Calculated properties

At the MS2 level, HfNi2Si2 [#139] shows a mean density of states in a window of roughly ±0.2 eV centred on E_F of 0.516 states/eV per atom.

According to PBEsol, C3Mo2W [#187] (uniaxial [1-100] strain of +2%, laterally clamped) has a mean density of states in a window of roughly ±0.2 eV centred on E_F of 0.203 states/eV per atom, an elastic strain energy of 7.848 meV per atom and a stress along the uniaxial loading direction (positive for tension) of 13.04 GPa.